Calculated properties

crystal; space group; functional; C44 [GPa]
tetragonal Au1 Sn2 Zr1; P4/mmm; GGA-PBEsol; 38.76